Computed values

K2Zn2O3 (#14) by an optimally tuned hybrid with spin-orbit coupling -> theoretical band gap 4.12 eV
Sr24SnGe7O40 (#44) by r2SCANh -> theoretical band gap 3.92 eV
Pd(AsF6)2 (#2) by r2SCAN+rVV10 -> theoretical band gap 2.47 eV
Y2SiP (#63) by HSE06 hybrid DFT -> theoretical band gap 0.00 eV
Ba3AlAs3 (#64) by HSE06 hybrid DFT -> theoretical band gap 1.27 eV
stannite copper cadmium germanium selenide, without spin polarization by r2SCAN+rVV10 -> theoretical band gap 0.17 eV [lab value: Cu2CdGeSe4 (α, stannite type, I-42m): band gap = 1.2 eV]
β-ZnP2 (P21/c) by HSE06 hybrid DFT -> theoretical band gap 1.44 eV [lab value: band gap = 1.6 eV (black modification (type 2), single crystal, 2 K, from D exciton series, E perpendicular to c)]
Cs3MnCl6 (#139) by r2SCAN+U+rVV10 -> theoretical band gap 1.47 eV